Computed values

GGA-PBE gives a two-dimensional structure of GeS (germanium monosulfide) (biaxial strain ε∥ = -0.75%) an energy relative to the unstrained cell of 0.712 meV/atom and a mean in-plane stress, positive in tension of -0.371 N/m. rev-vdW-DF2 gives NaLiC2 in C2/c (-0.75% biaxial strain in the (001) plane) a calculated smallest direct gap of 3.627 eV. GGA-PBEsol predicts that Pt2Pd2GeSi3 in Pm (+2% (001) biaxial strain) has a lattice constant a of 5.724 Å, a lattice constant b of 3.632 Å, a lattice constant c of 5.908 Å, a density of 10.27 g/cm³, a mean distance to the nearest neighbour of 2.447 Å and a shortest distance from Pt to its first shell of neighbours of 2.427 Å. r²SCAN predicts that ordered FeAs0.5Sb0.5 in Amm2 (+3% (001) biaxial strain) has a net magnetic moment of 1.04 μB per atom. r²SCAN+rVV10 gives GeSi4C4Sn in Imm2 a density of states within about 0.2 eV of the Fermi level of 0.085 states/eV per atom. GGA-PBEsol predicts that K2Ag2SiGeO6 in C2 has a formation energy of -1.56 eV per atom. r²SCAN gives BaMnNiF7 in C2 a net magnetic moment of 0.20 μB per atom. r²SCAN gives NaAg3H4 in Pmmm (remark: doubtful) a mean distance to the nearest neighbour of 2.107 Å and a lattice constant c of 6.077 Å.